- Ba4B2ON4 (No. 64), Be at the B position (BeB): r²SCAN with HSE06 band edges (remark: further charges may be stable) luminescence band width at 300 K for capture of an electron by the defect with charge 0 0.44 eV
- bixbyite Dy2O3, substitutional In impurity at the Dy site, at (0, 0, 0), Wyckoff 8a: r²SCAN with HSE06 band edges 300 K emission peak width (FWHM) for capture of a VBM hole by the -2 charge state 0.68 eV